formula; system; method; remark; result
(10-14)-oriented NiCl2 surface; ligand transfer Cl* + Ga(CH3)3 → CH3* + GaCl(CH3)2, which hands CH3 to a top Ni atom (originally bonded to 5 Cl), in-plane supercell area: 1.44 nm2; RPBE//r2SCAN+rVV10; "r2SCAN+rVV10 missed its lab check on barriers; a higher saddle may lie on the way; a lower path may exist; its electronic state is in doubt; the saddle may be that of another motion"; "forward activation barrier starting from the adsorbed reactant 0.48 eV; apparent activation barrier relative to the separated reactants 0.89 eV; reverse barrier from the adsorbed products 0.05 eV"
HNMe2 adsorbed on Cu(100), with half a layer of Cl in fourfold hollows (c(2×2)); molecular adsorption, coverage 0.99 nm⁻²; r2SCAN+rVV10 in VASP; not checked against measurements; adsorbate binding energy Eb (more negative = stronger binding) -0.33 eV